{"compound": "Mg₂ScSn", "space_group": "No. 123", "method": "LDA", "elastic-constant Debye temperature T_D [K]": 400.4}
{"compound": "Cs2CaI3Cl", "space_group": "Immm", "method": "LDA", "elastic-constant Debye temperature T_D [K]": 114.2}